Calculated properties

Ir$_2$HfMg in P4/mmm, no. 123 was studied in r2SCAN meta-GGA, where its ε″ (interband, 3 eV) equals 11 and its ε″ (interband, 5 eV) equals 14.
Within r2SCAN meta-GGA, Pd$_2$MgSr in R-3m, no. 166 is found to have an elastic constant C$_{11}$ of 97.0 GPa, an elastic constant C$_{12}$ of 36.1 GPa, an elastic constant C$_{13}$ of 23.7 GPa, an elastic constant C$_{33}$ of 69.5 GPa, an elastic constant C$_{44}$ of 18.2 GPa and an elastic constant C$_{14}$ of 0.0 GPa.
Within r2SCAN+rVV10, Rb$_3$OBr in Pnma, no. 62 is found to have a Bader partial charge averaged over Rb sites of 0.77 e, a Bader partial charge averaged over O sites of -1.49 e and a Bader partial charge averaged over Br sites of -0.84 e.
Within r2SCAN meta-GGA, Pu$_2$SeF$_4$ in R-3m, no. 166 is found to have a magnitude of the Pu spin magnetic moment with spin-orbit coupling of 4.29 Bohr magnetons and a total spin moment (SOC included) of 9.69 μB per formula unit.
Sn$_4$C$_2$O$_{12}$P$_2$ in P2$_1$/c, no. 14 was studied in r2SCAN meta-GGA, where its E(VB) − E(VB−1) equals 0.00 eV.
NpAc$_3$K$_4$S$_8$ in R-3m, no. 166 was studied in r2SCAN+rVV10, where its electron effective mass for density of states calculations equals 0.37 m₀, its effective density of states for electrons at room temperature equals 5.5e+18 per cm³, its energy difference from the first conduction band to the next with the same spin equals 0.09 eV, its energy separation to the opposite-spin conduction band minimum equals 0.16 eV, its valence-band hole effective mass equals 4.6 m₀ and its hole density-of-states effective mass equals 5.1 m₀.
beta-copper divanadate in C2/c, no. 15 was studied in r2SCAN meta-GGA, where its elastic constant C$_{11}$ equals 76.5 GPa, its elastic constant C$_{12}$ equals 53.7 GPa, its elastic constant C$_{13}$ equals 62.3 GPa, its elastic constant C$_{22}$ equals 147 GPa, its elastic constant C$_{23}$ equals 90.4 GPa and its elastic constant C$_{33}$ equals 176 GPa.
Tl2AsHS4 in P1 was studied in r2SCAN+rVV10, where its calculated minimum vertical gap between the valence and conduction bands equals 2.06 eV and its calculated band gap with SOC equals 1.75 eV.